Ti substituting for Al at the Σ3 (112)[1-10] symmetric tilt grain boundary in L12 Al3Sc, one solute atom per 1.64 nm²; PBEsol (remark: not checked against measurements); lowest segregation energy, referenced to a substitutional site in bulk Al3Sc (negative values favour segregation) -1.25 eV
Cu at the Al site in the (111)-oriented Al3Sc/TiN coincidence-lattice interface with N-terminated TiN, on the most open Al position, 1 solute per 0.87 nm², 1:4 surface-cell ratio, 0° in-plane rotation, TiN under -3.4% and -3.4% strain; r2SCAN (remark: not checked against measurements; an idealized interface, with no sites tried inside the TiN); segregation energy relative to a substitutional site in bulk Al3Sc (negative = favorable segregation) 0.08 eV
substitutional S on the Sc site at the Al3Sc(111)/Ru(0001) coincidence interface, substituting on the most open Sc site, one solute atom per 0.87 nm², matched at 3:13 surface cells, rotated by 16.1°, Ru strained by 2.7% and 2.7%; r2SCAN (remark: not checked against measurements; an idealized interface, with no sites tried inside the Ru; the solute relaxes over 1 Å off that site); segregation energy relative to a substitutional site in bulk Al3Sc (negative = favorable segregation) -0.93 eV
Al3Sc(111)/SiO2(0001) coincidence interface (α-quartz, O-terminated), Sc on Al site, one antisite atom per 0.87 nm², 3:4 coincidence of surface cells, 30° rotation, SiO2 strained by 1.7% and 1.7%; r2SCAN (remark: not checked against measurements; an idealized interface, with no sites tried inside the SiO2; the partner has distorted; a lower structure may exist); lowest segregation energy, referenced to a substitutional site in bulk Al3Sc (negative values favour segregation) -2.00 eV
Sc substituting for Al at the metastable form of the coincidence interface of Al3Sc(111) with N-terminated wurtzite AlN(000-1), one antisite atom per 1.16 nm², 4:13 coincidence of surface cells, 13.9° rotation, AlN strained by 3.2% and 3.2%; r2SCAN (remark: not checked against measurements; an idealized interface, with no sites tried inside the AlN; the clean interface may be only metastable); lowest segregation energy, referenced to a substitutional site in bulk Al3Sc (negative values favour segregation) -2.02 eV
S substituting for Al at the coincidence interface of Al3Sc(111) with Ti(0001), one solute atom per 0.87 nm², matched at 1:4 surface cells, rotated by 0°, Ti strained by -1.6% and -1.6%; r2SCAN (remark: not checked against measurements; an idealized interface, with no sites tried inside the Ti); lowest segregation energy, referenced to a substitutional site in bulk Al3Sc (negative values favour segregation) -1.40 eV
Si substituting for Sc at the coincidence interface of Al3Sc(111) with Ta-terminated WC-type TaN(0001), substituting for Sc 3.6 Å from the interface plane, one solute atom per 0.87 nm², matched at 1:4 surface cells, rotated by 0°, TaN strained by -1.6% and -1.6%; r2SCAN (remark: not checked against measurements; an idealized interface, with no sites tried inside the TaN); segregation energy relative to a substitutional site in bulk Al3Sc (negative = favorable segregation) -0.14 eV
Cu substituting for Sc at the coincidence interface of Al3Sc(111) with two sheets of graphene, one solute atom per 0.87 nm², matched at 3:16 surface cells, rotated by 30°, graphene strained by 1.8% and 1.8%; RPBE+D4 (remark: not checked against measurements; an idealized interface, with no sites tried inside the graphene); lowest segregation energy, referenced to a substitutional site in bulk Al3Sc (negative values favour segregation) -0.34 eV